Calculated properties

DFT (PBEsol) gives Cu₂NBr (P4̄m2) a volume per atom of 15.8 Å³ per atom.